Simulation summary

Q: What does r2SCAN give for the (10-10) surface plane of Au₂Ag₇ (P-62m) (6.9 Å slab) (remark: doubtful)?
A: The density of states N(E) averaged over approximately EF ± 0.2 eV is 0.241 states/eV per atom.

Q: What does HSE06 give for the (010) surface of PtPd2Cu (Cmcm) (7.7 Å film) (remark: doubtful)?
A: The density of states N(E) averaged over approximately EF ± 0.2 eV is 0.838 states/eV per atom.

Task: estimate the HSE06 result for a (110)-oriented film of Y₂CuGa (film thickness ~7 Å).
Answer: density of states N(E) averaged over approximately EF ± 0.2 eV 0.519 states/eV per atom

Q: What does r2SCAN give for Ca₃Ir₂Ge₄ (C2/m)?
A: The density of states N(E) averaged over approximately EF ± 0.2 eV is 0.406 states/eV per atom.

Q: What does vdW-DF-cx give for the (100) surface plane of TiNiGeSi (Pmn2₁) (3.8 Å slab)?
A: The density of states N(E) averaged over approximately EF ± 0.2 eV is 0.625 states/eV per atom.

Task: estimate the HSE06 result for the (001) surface plane of AgCuSb (P4/nmm) (12.6 Å slab) (remark: doubtful).
Answer: density of states N(E) averaged over approximately EF ± 0.2 eV 0.390 states/eV per atom

Task: estimate the r²SCAN+SOC result for the (110) surface plane of HfPt₂Au (P4/mmm) (12.2 Å slab).
Answer: density of states N(E) averaged over approximately EF ± 0.2 eV 0.324 states/eV per atom

Task: estimate the PBEsol result for a (11-20)-oriented film of LaIrAs₂ (~10 Å thick, indexed on the ordered crystal's axes, outermost La replaced by Pr).
Answer: density of states N(E) averaged over approximately EF ± 0.2 eV 1.132 states/eV per atom, spin polarization around the Fermi energy 57.78 % and largest on-site spin moment 2.211 Bohr magnetons

Q: What does HSE06 give for the (11-20) surface of ZrTiNb2N4 (P3m1) (7.5 Å film)?
A: The density of states N(E) averaged over approximately EF ± 0.2 eV is 0.288 states/eV per atom.

Task: estimate the PBEsol result for the (110) surface of SrCa5Zn4 (P4/mmm) (10.4 Å film) (remark: doubtful).
Answer: density of states N(E) averaged over approximately EF ± 0.2 eV 0.982 states/eV per atom

Task: estimate the HSE06 result for the (010) surface plane of Cu₆Zn₅Al (Cmmm) (6.3 Å slab) (remark: doubtful).
Answer: density of states N(E) averaged over approximately EF ± 0.2 eV 0.435 states/eV per atom

Q: What does r2SCAN give for the (010) surface plane of Mg₂ZrIr₃ (Cmmm) (20.1 Å slab)?
A: The density of states N(E) averaged over approximately EF ± 0.2 eV is 0.399 states/eV per atom.

Task: estimate the HSE06 result for the (110) surface of Mg2YAg (F-43m) (9.9 Å film).
Answer: density of states N(E) averaged over approximately EF ± 0.2 eV 0.542 states/eV per atom

Task: estimate the r2SCAN result for the (100) surface plane of Hf₂ZrNbN₄ (I-4m2) (4.5 Å slab).
Answer: density of states N(E) averaged over approximately EF ± 0.2 eV 0.447 states/eV per atom

Q: What does HSE06 give for the (100) surface of Zr2TaGe2 (P4/mbm) (10.4 Å film)?
A: The density of states N(E) averaged over approximately EF ± 0.2 eV is 0.566 states/eV per atom.

Task: estimate the optB88-vdW result for the (101) surface plane of HfTa₄Si₃ (I4/mcm) (4.5 Å slab).
Answer: density of states N(E) averaged over approximately EF ± 0.2 eV 0.698 states/eV per atom

Q: What does HSE06 give for the (010) surface plane of In₂Au₂Sn (P2₁/m) (4.7 Å slab)?
A: The density of states N(E) averaged over approximately EF ± 0.2 eV is 0.561 states/eV per atom.

Task: estimate the r²SCAN+SOC result for the (10-10) surface plane of WB₄ (tungsten tetraboride) (P6₃/mmc) (7.6 Å slab).
Answer: density of states N(E) averaged over approximately EF ± 0.2 eV 0.253 states/eV per atom

Q: What does PBEsol give for Mg6Pd2Cu (P-3m1)?
A: The density of states N(E) averaged over approximately EF ± 0.2 eV is 0.360 states/eV per atom, the VRH shear modulus G is 20.60 GPa, the Young's modulus E in the Hill approximation is 56.05 GPa, the single-crystal elastic constant C11 is 123.6 GPa, the single-crystal elastic constant C12 is 55.08 GPa and the single-crystal elastic constant C13 is 32.25 GPa.

Task: estimate the HISS result for BaPd2Ga (P63/mmc).
Answer: density of states N(E) averaged over approximately EF ± 0.2 eV 0.404 states/eV per atom

Q: What does HSE06 give for NiAuSn2 (Pmmn)?
A: The density of states N(E) averaged over approximately EF ± 0.2 eV is 0.346 states/eV per atom.

Q: What does r²SCAN+rVV10 give for the (100) surface plane of ScMnPt₂ (I4/mmm) (4.1 Å slab)?
A: The density of states N(E) averaged over approximately EF ± 0.2 eV is 0.468 states/eV per atom, the spin polarization around the Fermi energy is -15.83 % and the largest on-site spin moment is 4.454 Bohr magnetons.

Task: estimate the PBEsol result for the (100) surface plane of YPd₂Ge₂ (I4/mmm) (4.2 Å slab) (remark: doubtful).
Answer: density of states N(E) averaged over approximately EF ± 0.2 eV 0.611 states/eV per atom

Q: What does r2SCAN give for the (010) surface of Zr3B4 (Immm) (8.8 Å film)?
A: The density of states N(E) averaged over approximately EF ± 0.2 eV is 0.456 states/eV per atom.

Task: estimate the r²SCAN+SOC result for CaHf₂Ir₂ (I4/mmm).
Answer: density of states N(E) averaged over approximately EF ± 0.2 eV 0.594 states/eV per atom

Task: estimate the optPBE-vdW result for the (100) surface plane of Nb₆MoCr (I4/mmm) (11.3 Å slab).
Answer: density of states N(E) averaged over approximately EF ± 0.2 eV 1.115 states/eV per atom

Q: What does SOGGA give for the (11-20) surface plane of RhCu₂Al₃ (P-3m1) (8.4 Å slab) (remark: doubtful)?
A: The density of states N(E) averaged over approximately EF ± 0.2 eV is 0.358 states/eV per atom.

Task: estimate the r2SCAN result for a sheet of TaCoTe5 (Cmcm) (2 layers).
Answer: density of states N(E) averaged over approximately EF ± 0.2 eV 0.489 states/eV per atom

Q: What does r2SCAN give for Y₄ScS₄ (I4/m)?
A: The density of states N(E) averaged over approximately EF ± 0.2 eV is 0.616 states/eV per atom.

Q: What does LDA+SOC give for a (001)-oriented film of InSe (indium monoselenide) (~9 Å thick, outermost In replaced by Pb)?
A: The density of states N(E) averaged over approximately EF ± 0.2 eV is 0.424 states/eV per atom.

Task: estimate the HSE06 result for a sheet of NbW4S8Se2 (Cm) (2 layers).
Answer: density of states N(E) averaged over approximately EF ± 0.2 eV 0.192 states/eV per atom

Task: estimate the optB86b-vdW result for VSn₂S₆ (R-3).
Answer: density of states N(E) averaged over approximately EF ± 0.2 eV 0.406 states/eV per atom